Simulation summary

Task: estimate the DFT (PBE) result for rhombohedral In2PSb (R3m) (+1% biaxial strain parallel to (0001)).
Answer: density of states within about 0.2 eV of the Fermi level 0.060 states/eV per atom, energy relative to the unstrained cell 1.766 meV/atom and mean in-plane stress, positive in tension 0.900 GPa

Q: What does SCAN give for rock-salt LaSe (Fm-3m)?
A: The density of states within about 0.2 eV of the Fermi level is 0.580 states/eV per atom and the mean Fermi velocity is 7.148 10⁵ m/s.

Task: estimate the DFT-LDA result for trigonal NbTaCN (P3m1) (+1% (0001) biaxial strain, out-of-plane dimension fixed).
Answer: density of states within about 0.2 eV of the Fermi level 0.428 states/eV per atom and mean Fermi velocity 4.466 10⁵ m/s

Task: estimate the DFT (PBE) result for monoclinic Sn2Cu3In2Pd (Pm).
Answer: density of states within about 0.2 eV of the Fermi level 0.329 states/eV per atom

Task: estimate the WC result for MnFe2Co (P3m1).
Answer: density of states within about 0.2 eV of the Fermi level 1.289 states/eV per atom, mean Fermi velocity 2.658 10⁵ m/s, spin polarisation near the Fermi level 4.57 % and largest spin moment on one atom 1.300 μB

Q: What does rev-vdW-DF2 give for trigonal ZrTi2S3Se3 (P3m1) (+3% uniaxial strain parallel to [1-100]) (remark: doubtful)?
A: The density of states within about 0.2 eV of the Fermi level is 0.214 states/eV per atom.

Q: What does DFT (PBE) give for rhombohedral Mo3Zr3Si2 (R32)?
A: The density of states within about 0.2 eV of the Fermi level is 1.062 states/eV per atom.

Q: What does revPBE give for Zr3Ag (Pm-3m) (-1.5% biaxial strain in the (001) plane, other dimensions held)?
A: The density of states within about 0.2 eV of the Fermi level is 1.355 states/eV per atom, the mean Fermi velocity is 2.719 10⁵ m/s, the energy relative to the unstrained cell is 7.337 meV/atom and the mean in-plane stress, positive in tension is -3.264 GPa.

Q: What does rSCAN give for cubic Mo (Im-3m)?
A: The density of states within about 0.2 eV of the Fermi level is 0.552 states/eV per atom and the mean Fermi velocity is 8.483 10⁵ m/s.

Task: estimate the DFT (PBE) result for tetragonal Pt2YSi2 (P4/nmm).
Answer: density of states within about 0.2 eV of the Fermi level 0.492 states/eV per atom

Q: What does r2SCAN+rVV10 give for trigonal Co3NiSiPb (P3m1) (-1% uniaxial strain parallel to [0001])?
A: The density of states within about 0.2 eV of the Fermi level is 0.689 states/eV per atom, the spin polarisation near the Fermi level is -54.61 % and the largest spin moment on one atom is 1.362 μB.

Q: What does DFT (PBEsol) give for tetragonal TiZr2N2O (I4/mmm)?
A: The density of states within about 0.2 eV of the Fermi level is 0.495 states/eV per atom.

Q: What does PBE+D3(BJ) give for trigonal VWS3Se (P3m1)?
A: The density of states within about 0.2 eV of the Fermi level is 0.251 states/eV per atom, the spin polarisation near the Fermi level is -29.08 % and the largest spin moment on one atom is 0.648 μB.

Q: What does DFT-LDA give for LuRu3B2 (P6/mmm) (-3% biaxial strain in the (0001) plane)?
A: The density of states within about 0.2 eV of the Fermi level is 0.596 states/eV per atom.

Task: estimate the DFT (PBEsol) result for hexagonal CoSi (P63/mmc).
Answer: density of states within about 0.2 eV of the Fermi level 0.831 states/eV per atom and energy relative to the P213 structure 781.8 meV/atom

Q: What does DFT (PBEsol) give for tetragonal ZnAuLa2 (P4/mmm) (+2.4% (001) biaxial strain, out-of-plane dimension fixed)?
A: The density of states within about 0.2 eV of the Fermi level is 0.983 states/eV per atom.

Task: estimate the DFT (PBEsol) result for orthorhombic HfErC4 (Pmmm) (+1.5% biaxial strain parallel to (010)).
Answer: density of states within about 0.2 eV of the Fermi level 0.896 states/eV per atom, spin polarisation near the Fermi level -78.29 %, largest spin moment on one atom 2.353 μB, energy relative to the unstrained cell 6.682 meV/atom and mean in-plane stress, positive in tension 6.967 GPa

Task: estimate the DFT (PBE) result for half-Heusler SnCuMg.
Answer: density of states within about 0.2 eV of the Fermi level 0.351 states/eV per atom, mean Fermi velocity 9.774 10⁵ m/s, Drude plasma energy (mean over directions) 6.843 eV and resistivity times mean free path, ρλ (mean over directions) 11.08 10⁻¹⁶ Ω m²

Q: What does DFT (PBE) give for tetragonal AlRuLa2O6 (P4/mmm) (at a pressure of 6 GPa)?
A: The density of states within about 0.2 eV of the Fermi level is 0.301 states/eV per atom, the spin polarisation near the Fermi level is -18.37 % and the largest spin moment on one atom is 0.432 μB.

Task: estimate the r2SCAN meta-GGA result for tetragonal ScCsBr2Cl (P4/mmm) (+0.75% biaxial strain parallel to (110)).
Answer: density of states within about 0.2 eV of the Fermi level 0.536 states/eV per atom

Task: estimate the DFT (PBE) result for SnSi2 (P6/mmm).
Answer: density of states within about 0.2 eV of the Fermi level 0.561 states/eV per atom, mean Fermi velocity 10.87 10⁵ m/s and energy relative to the I-4m2 structure 283.5 meV/atom

Task: estimate the DFT (PBEsol) result for tetragonal CoCuSr2O6 (P4/mmm) (-1% uniaxial strain parallel to [100]).
Answer: density of states within about 0.2 eV of the Fermi level 0.656 states/eV per atom, spin polarisation near the Fermi level -62.27 %, largest spin moment on one atom 1.846 μB, energy relative to the unstrained cell 0.612 meV/atom and uniaxial stress, positive in tension -1.700 GPa

Q: What does DFT (PBE) give for orthorhombic GaLuSb (Imma)?
A: The density of states within about 0.2 eV of the Fermi level is 0.433 states/eV per atom.

Q: What does DFT (PBEsol) give for tetragonal HgMnTe2 (P-4m2) (remark: not the ground state; doubtful)?
A: The density of states within about 0.2 eV of the Fermi level is 0.151 states/eV per atom and the spin polarisation near the Fermi level is -1.25 %.